Computed values

Formula; Symmetry; Functional; Remark; CBM effective mass [m_0]
Li3TaSe4; P-43m; PBEsol; doubtful; 1.58
Bi₃AsO₄F₄; P1; rVV10; doubtful; 0.58
Mg3HgS2Te2; P3m1; HSE06; -; 0.18
Fr3YF6; I4/m; r²SCAN+D3(BJ); -; 0.41
Cd₂MgBeTeSe₃; Cm; AM05; -; 0.14
CaSr₅O₆; C2/m; r²SCAN+D3(BJ)-ATM; doubtful; 0.52
Rb3SbTe3; R3m; LDA; -; 0.44
BiSc₂Sb₅S₁₂; P1; r2SCAN; doubtful; 0.77
RbCdP; P4/nmm; PBEsol; -; 0.10
Sc₃Cu₃SeS₅; P31m; optB88-vdW; doubtful; 1.27
ordered Sc₀.₅In₀.₅N; Pmmn; HLE17; -; 0.28
calcium selenate; I-4; TASK; -; 1.71